LaYPt2 (#38), (010) facet, 7.6 Å film | GGA-PBEsol | near-Fermi-level density of states (DOS, window half-width ≈ 0.2 eV): 0.722 states/eV per atom
MoRuNi (#11), (010) facet, 10.6 Å film | r2SCAN+rVV10 | near-Fermi-level density of states (DOS, window half-width ≈ 0.2 eV): 1.008 states/eV per atom
Ag2Cu4Al (#160), (11-20) facet, 6.8 Å film | rVV10 (remark: doubtful) | near-Fermi-level density of states (DOS, window half-width ≈ 0.2 eV): 0.193 states/eV per atom
Au8Al (#139), (101) facet, 14.4 Å film | HSEsol | near-Fermi-level density of states (DOS, window half-width ≈ 0.2 eV): 0.293 states/eV per atom
Y3Pt2AgIn3 (#189), (10-10) facet, 20.0 Å film | r2SCAN meta-GGA (remark: doubtful) | near-Fermi-level density of states (DOS, window half-width ≈ 0.2 eV): 0.528 states/eV per atom
IrCuZnGa, (100) film, about 10 Å thick | HSEsol | near-Fermi-level density of states (DOS, window half-width ≈ 0.2 eV): 0.223 states/eV per atom
YbCd2 (P63/mmc), (10-10) surface, 15.4 Å film | optPBE-vdW | near-Fermi-level density of states (DOS, window half-width ≈ 0.2 eV): 0.576 states/eV per atom
V2MnRu3 (#123) | GGA-PBEsol (remark: not the ground state) | near-Fermi-level density of states (DOS, window half-width ≈ 0.2 eV): 0.802 states/eV per atom | DOS spin polarization near EF: 22.23 % | GH: 106.3 GPa | Young's modulus E in the Hill approximation: 278.3 GPa | C11: 377.7 GPa | C12: 206.8 GPa